Calculated properties

| compound | system | method | remark | lg(k_fwd/s⁻¹) at 200 °C | lg(k_fwd/s⁻¹) at 300 °C | lg(k_fwd/s⁻¹) at 400 °C |
|---|---|---|---|---|---|---|
| the reaction SiHCl3* → SiCl3* + H* on Si-terminated tetragonal MoSi2(112) precovered with 16.9 Si per nm² | 1.24 nm² cell | harmonic transition-state theory on r2SCAN+rVV10//rev-vdW-DF2 | the same calculation in rev-vdW-DF2 missed its lab check on clean surfaces' barriers; the surface itself rearranges; the layer rearranges into a lower form than its reference; the layer has a lower arrangement that the search missed; counts from the reactant's rearranged layer; may be too fast, as any rise to the separated fragments isn't counted | 7.6 | 8.5 | 9.1 |